{"formula": "amorphous In-Ga-Zn oxide (In:Ga:Zn = 2:1:1)", "case": "O atom (bonded to 1 In and 2 Ga; 3.93 Å from the defect) at an O vacancy holding one H (charge +1; as H on metal; the missing O was bonded to 3 In and 1 Zn; nearest metals In at 1.9 Å, In at 2.2 Å, In at 2.3 Å, Ga at 3.5 Å and Zn at 3.5 Å)", "xc": "r2SCAN", "remark": "such values missed their lab check; a learned potential made the glass; includes a lasting rearrangement of the glass", "NQCC C_Q for ¹⁷O [MHz]": 5.69, "asymmetry ηQ of the quadrupole coupling tensor": 0.25}
{"formula": "NH₂-functionalized α-cristobalite SiO₂(101) (4.9 groups/nm²)", "case": "surface O atom (bonded to 2 Si; 1.4 Å below the surface's top heavy atom; one of 4 alike)", "xc": "r2SCAN+rVV10", "remark": "one of several forms of this termination; the surface is metastable, as it has a lower form", "O–Si bond length [Å]": 1.62}